Computed values

1. BaCaIr3Rh (R-3m): PET-MAD-S 1.6 (machine-learned potential) bulk modulus 134 GPa
2. Cd3Zn3Se5Te (P3m1), -0.8% biaxial strain in the (0001) plane: HSE06 hybrid DFT (remark: doubtful: two programs disagree under PBEsol) hole mass (harmonic mean over directions) 0.331 m_e
3. RhCoNi2Ag2 (Cm): MACE-MPA-0 (machine-learned potential) volume 13.9 Å³/atom
4. RbTlSc2Se4 (P-6m2), on the lattice of RbTlSc2S4: SevenNet-0 (machine-learned potential) shear modulus (Hill average) 24.49 GPa, Young's modulus (Hill average) 66.01 GPa, elastic constant C11 89.85 GPa, elastic constant C12 52.91 GPa, elastic constant C13 63.12 GPa, elastic constant C33 127.3 GPa
5. monoclinic C<sub>14</sub>H<sub>4</sub>S<sub>12</sub> (P2<sub>1</sub>, No. 4), -2.4% [100] uniaxial strain, lateral dimensions fixed: PET-MAD-S 1.6+D3(BJ) (machine-learned potential) energy relative to the unstrained cell 0.751 meV/atom, uniaxial stress, positive in tension -0.704 GPa
6. AgAlO2 (Pna21): TM electron effective mass 0.36 m_e
7. rhombohedral ordered GaSe<sub>0.5</sub>S<sub>0.5</sub> (R3m, No. 160): GW (G0W0 from PBEsol) computed smallest direct gap 2.239 eV
8. rhombohedral Hf<sub>3</sub>O<sub>8</sub>V (R-3m, No. 166): r2SCAN meta-GGA density 9.714 g/cm³, mean distance to the nearest neighbour 2.116 Å, lattice constant a 3.519 Å, lattice constant c 34.16 Å, mean distance from the V site to its 8 nearest neighbours 2.085 Å